First-principles data

formula, symmetry, case, functional, remark, result
amorphous InGaZnO4 surface with OH at an areal density of 6.9 nm⁻², -, "C atom (bonded to 3 F and C; one of 2 alike) of intact adsorbed hexafluoroacetylacetone (enol), θ = 0.86 nm⁻²", PBEsol ΔSCF on r²SCAN+rVV10 geometries, "its lab check passed, but had no case like this; one small patch, and a learned potential made the glass; the surface is metastable, as it has a lower form; at best metastable, as a reacted form is lower; a bond of the surface opens", "C 1s core-level binding energy (CLBE, from the surface's pre-adsorption vacuum level, aligned to one measured peak) 297.00 eV"
AlN, P6_3mc, "wurtzite, [2-1-10] tension at a fixed hydrostatic pressure of 8 GPa, other stress components relaxed, stress and strain relative to the hydrostatic state", DFT (r2SCAN), on a k-mesh that may miss the band edges, theoretical band-gap energy at 0% tensile elongation 5.25 eV; theoretical band-gap energy at 1% tensile elongation 5.17 eV; theoretical band-gap energy at 2.5% tensile elongation 5.05 eV; theoretical band-gap energy at 5% tensile elongation 4.85 eV; theoretical band-gap energy at 7.5% tensile elongation 4.66 eV; theoretical band-gap energy at 10% tensile elongation 4.46 eV